Simulation summary

* single Au atom adsorbed on clean GaN(10-10): r2SCAN+rVV10 distance to the nearest Ga atom (at the easiest hop's saddle) 2.37 Å, height above the clean surface's outermost atom (at the easiest hop's saddle) 2.22 Å, Bader charge (at the easiest hop's saddle) -0.38 e, magnitude of its Hirshfeld spin moment (at the easiest hop's saddle) 0.12 μB
* single Cu atom adsorbed on clean GaAs(110): r2SCAN+rVV10 distance to the nearest Ga atom (at the easiest hop's saddle) 2.38 Å, height above the clean surface's outermost atom (at the easiest hop's saddle) -0.07 Å, Bader charge (at the easiest hop's saddle) 0.20 e, magnitude of its Hirshfeld spin moment (at the easiest hop's saddle) 0.15 μB